| formula | case | functional | remark | top zone-centre optical mode [cm-1] |
|---|---|---|---|---|
| Ga2SeTe2 | free-standing 2D crystal, in the Sc2SeTe2 lattice | LDA | without LO-TO splitting | 181 |